PdAu2InBi in P3m1 by r2SCAN+rVV10 => cell volume per atom 24 Å^3/atom
Sr<sub>3</sub>Ga<sub>2</sub>As<sub>4</sub> in C2/c, ε<sub>biax</sub> = -1.6% in the (100) plane by HSE06 => cell volume per atom 26 Å^3/atom
Sr<sub>4</sub>Al<sub>5</sub>Si in Amm2 by r2SCAN => cell volume per atom 29 Å^3/atom
BaTiRuO<sub>6</sub> in P-31m, pressure: 1.5 GPa by SevenNet-0 (machine-learned potential) => cell volume per atom 15 Å^3/atom